a-Hf0.58Ba0.29Ta0.13O1.78 / r2SCAN (remark: a learned potential made the glass) / static dielectric constant 16.1
a-La0.59Zr0.41O1.71 / r2SCAN (remark: a learned potential made the glass) / static dielectric constant 24.9
amorphous hafnium zirconium oxynitride (Hf0.68Zr0.32O1.687N0.209) / r2SCAN (remark: a learned potential made the glass) / static dielectric constant 22.6
a-Si0.35Ge0.34Te0.31 / r2SCAN (remark: a learned potential made the glass) / static dielectric constant 17.9